| formula | space group | method | remark | result |
|---|---|---|---|---|
| SrCaNCl | R3m, #160 | r²SCAN | doubtful | directionally averaged hole effective mass (harmonic mean) 2.796 m_0 |
| BeZnI4 (beryllium zinc iodide) | I222, #23 | rVV10 | - | directionally averaged hole effective mass (harmonic mean) 0.609 m_0; G_Hill 5.47 GPa; Young's modulus E in the Hill approximation 14.25 GPa; Poisson's ratio from the Hill-averaged bulk and shear moduli 0.302 |
| Sn2Bi2S5 | Cm | N12 | doubtful | directionally averaged hole effective mass (harmonic mean) 0.337 m_0 |
| Cd2Mg4S5O | Cm, #8 | HSE06 | - | directionally averaged hole effective mass (harmonic mean) 0.571 m_0 |
| Ca2AlBiO6 (calcium aluminum bismuth oxide) | I4/m, #87 | r²SCAN | doubtful | directionally averaged hole effective mass (harmonic mean) 1.772 m_0 |
| In4AlAs5 (indium aluminum arsenide) | I-4m2, #119 | r²SCAN | - | directionally averaged hole effective mass (harmonic mean) 0.086 m_0; G_Hill 31.62 GPa; Young's modulus E in the Hill approximation 80.92 GPa; c11 110.5 GPa; c12 26.15 GPa |
| AlB4N5 | R3m, #160 | MGGAC | - | directionally averaged hole effective mass (harmonic mean) 0.950 m_0 |
| MgAl2GeN4 | I-4 | r²SCAN | doubtful | directionally averaged hole effective mass (harmonic mean) 1.522 m_0 |
| ScZn3GaO6 (scandium zinc gallium oxide) | R3m, #160 | LDA | - | directionally averaged hole effective mass (harmonic mean) 1.033 m_0 |
| Rb2Cd2SSe2 | C2/m, #12 | r²SCAN | doubtful | directionally averaged hole effective mass (harmonic mean) 0.764 m_0 |
| Au2MgSiO4 | C2/m | PBEsol+D3(BJ) | doubtful: the gap is so narrow that the bands may be inverted | directionally averaged hole effective mass (harmonic mean) 0.461 m_0 |
| AgCdVSO3 | P1, #1 | TASK | - | directionally averaged hole effective mass (harmonic mean) 1.609 m_0 |
| Ba3B2Sn3O12 | P-62m, #189 | LDA | doubtful | directionally averaged hole effective mass (harmonic mean) 2.323 m_0 |
| Pb3HfTi2O9 (lead hafnium titanium oxide) | P4mm, #99 | r2SCAN+rVV10 | doubtful: it relaxed to a cell whose proportions differ from the given one's by over 8% | directionally averaged hole effective mass (harmonic mean) 0.521 m_0 |
| LiScO2 | I-42d | r2SCAN+D3(BJ) | - | directionally averaged hole effective mass (harmonic mean) 3.008 m_0 |
| La2B2O4SeS | Cm | LDA | - | directionally averaged hole effective mass (harmonic mean) 0.524 m_0 |
| Ag5H4F | R-3m, #166 | r2SCAN+D3(BJ) | doubtful: the gap is so narrow that the bands may be inverted | directionally averaged hole effective mass (harmonic mean) 0.247 m_0 |
| PdGa2F6 | Fm-3m | r²SCAN | - | directionally averaged hole effective mass (harmonic mean) 1.898 m_0 |
| BaTa2O6 (barium tantalum oxide) | C2/m, #12 | r2SCAN+D3(BJ) | doubtful | directionally averaged hole effective mass (harmonic mean) 1.317 m_0 |
| KSnF3 | P21/m | r²SCAN | doubtful | directionally averaged hole effective mass (harmonic mean) 2.366 m_0 |
| BeZnTeSe | Cc, #9 | PBEsol | - | directionally averaged hole effective mass (harmonic mean) 0.276 m_0; G_Hill 35.02 GPa; Young's modulus E in the Hill approximation 88.57 GPa; highest Γ-point phonon frequency of the simulation cell 499.4 cm^-1; ΔH_mix relative to BeZnTe2 (I-42d) and BeZnSe2 (I-42d) 17.14 meV atom⁻¹; Poisson's ratio from the Hill-averaged bulk and shear moduli 0.264 |
| Na2SrGeBr6 | R3, #146 | MVS | doubtful | directionally averaged hole effective mass (harmonic mean) 3.288 m_0 |
| LuCuO2 (lutetium copper oxide) | R-3m, #166 | PBEsol | doubtful | directionally averaged hole effective mass (harmonic mean) 1.382 m_0 |
| ScGa6AlN8 (scandium gallium aluminum nitride) | P-42m, #111 | PBEsol | doubtful | directionally averaged hole effective mass (harmonic mean) 0.633 m_0 |